Simulation summary

## single N atom inserted into amorphous W$_{2}$N, in one cell, at the most stable site, with nearby atoms W 2.10, W 2.12, W 2.12, W 2.16, W 2.21, W 2.22 Å away, without zero-point energy
PBEsol on rescaled r²SCAN geometries results
remark: not checked against measurements; a learned potential made the glass
lowest site solution energy per atom referenced to gaseous N$_{2}$: -1.83 eV

## single F atom inserted into amorphous Mo$_{2}$C, one simulation cell, energetically preferred site, four Mo atoms at 2.11, 2.12, 2.19 and 2.26 Å, ZPE neglected
DFT (r2SCAN) results
remark: not checked against measurements; a learned potential made the glass
lowest site solution energy per atom referenced to gaseous F$_{2}$: -2.14 eV

## single H atom inserted into amorphous Ti$_{37}$Al$_{27}$C$_{36}$, one simulation cell, energetically preferred site, four Ti atoms at 1.92, 1.94, 1.98 and 2.42 Å, ZPE neglected
RPBE on rescaled r²SCAN geometries results
remark: not checked against measurements; a learned potential made the glass
lowest site solution energy per atom referenced to gaseous H$_{2}$: -0.29 eV

## single F atom inserted into amorphous WN, in one cell, at the most stable site, with nearby atoms W 2.05, W 2.10, N 2.38 Å away, without zero-point energy
RPBE on rescaled r²SCAN geometries results
remark: not checked against measurements; a cell of the glass isn't fully settled; a learned potential made the glass
lowest site solution energy per atom referenced to gaseous F$_{2}$: -2.15 eV

## single Cl atom inserted into amorphous WN, in one cell, at the most stable site, with nearby atoms W 2.44, W 2.47, W 2.48, N 2.63, N 2.70, N 2.79, W 3.00 Å away, without zero-point energy
RPBE on rescaled r²SCAN geometries results
remark: not checked against measurements; a most stable site has a host atom moved to another place, and a lower one may have been missed; a learned potential made the glass
lowest site solution energy per atom referenced to gaseous Cl$_{2}$: 0.88 eV

## single N atom inserted into amorphous WN, in one cell, at the most stable site, with nearby atoms W 2.00, W 2.09, W 2.17, W 2.23, W 2.33 Å away, without zero-point energy
PBEsol on rescaled r²SCAN geometries results
remark: not checked against measurements; a cell of the glass isn't fully settled; a learned potential made the glass
lowest site solution energy per atom referenced to gaseous N$_{2}$: -0.88 eV

## single O atom inserted into amorphous Ta$_{4}$N, in one cell, at the most stable site, with nearby atoms Ta 2.11, Ta 2.12, Ta 2.14, Ta 2.16, Ta 2.20 Å away, without zero-point energy
RPBE on rescaled r²SCAN geometries results
remark: not checked against measurements; a learned potential made the glass
absorption energy per atom at the most stable site relative to triplet-state O$_{2}$ gas: -3.58 eV

## single Cl atom inserted into amorphous TaN, in one cell, at the most stable site, with nearby atoms Ta 2.37, Ta 2.46, Ta 2.55, N 2.64, N 2.68 Å away, without zero-point energy
PBEsol on rescaled r²SCAN geometries results
remark: not checked against measurements; the glass itself settled at a site, which makes this unsure; a most stable site has a host atom moved to another place, and a lower one may have been missed; a learned potential made the glass
lowest site solution energy per atom referenced to gaseous Cl$_{2}$: -0.39 eV

## single F atom inserted into amorphous Ta$_{4}$N$_{5}$, zero-point energy omitted, average of the model structures
DFT (r2SCAN) results
remark: not checked against measurements; a most stable site has a host atom moved to another place, and a lower one may have been missed; a learned potential made the glass
lowest site solution energy per atom referenced to gaseous F$_{2}$: -4.45 eV

## single Cl atom inserted into amorphous WSi$_{2}$, in one cell, at the most stable site, with nearby atoms W 2.40, W 2.47, Si 2.81 Å away, without zero-point energy
DFT (r2SCAN) results
remark: not checked against measurements; the glass itself settled at a site, which makes this unsure; a site's energy may be too low, if the glass itself settled; a most stable site has a host atom moved to another place, and a lower one may have been missed; a learned potential made the glass
lowest site solution energy per atom referenced to gaseous Cl$_{2}$: 0.97 eV

## single C atom inserted into amorphous TiSi, in one cell, at the most stable site, with nearby atoms Si 1.84, Ti 2.04, Ti 2.09, Ti 2.19, Ti 2.20, Ti 2.32 Å away, without zero-point energy
PBEsol on rescaled r²SCAN geometries results
remark: not checked against measurements; a learned potential made the glass
solution energy at the most stable site (per atom, from diamond): -0.61 eV

## single O atom inserted into amorphous W$_{2}$N, zero-point energy omitted, average of the model structures
PBEsol on rescaled r²SCAN geometries results
remark: not checked against measurements; a cell of the glass isn't fully settled; a learned potential made the glass
absorption energy per atom at the most stable site relative to triplet-state O$_{2}$ gas: -3.05 eV

## single O atom inserted into amorphous Ta$_{50}$N$_{32}$O$_{18}$, one simulation cell, energetically preferred site, four Ta atoms at 1.95, 2.05, 2.19 and 2.44 Å, ZPE neglected
RPBE on rescaled r²SCAN geometries results
remark: not checked against measurements; a learned potential made the glass
absorption energy per atom at the most stable site relative to triplet-state O$_{2}$ gas: -3.26 eV

## an extra C atom in amorphous Ru50Ta50, mean over cells, without zero-point energy
RPBE on rescaled r²SCAN geometries results
remark: not checked against measurements; a learned potential made the glass
solution energy at the most stable site (per atom, from diamond): -0.86 eV

## single O atom inserted into amorphous Ru$_{70}$Ta$_{30}$, in one cell, at the most stable site, with nearby atoms Ta 2.05, Ta 2.08, Ru 2.11, Ta 2.27, Ru 2.35 Å away, without zero-point energy
DFT (r2SCAN) results
remark: not checked against measurements; a learned potential made the glass
absorption energy per atom at the most stable site relative to triplet-state O$_{2}$ gas: -2.99 eV

## single O atom inserted into amorphous Ta$_{4}$N$_{5}$, one cell, deepest site, neighbors: Ta (1.97 Å), Ta (2.15 Å), Ta (2.20 Å), ZPE excluded
DFT (r2SCAN) results
remark: not checked against measurements; a most stable site has a host atom moved to another place, and a lower one may have been missed; a learned potential made the glass
absorption energy per atom at the most stable site relative to triplet-state O$_{2}$ gas: -4.76 eV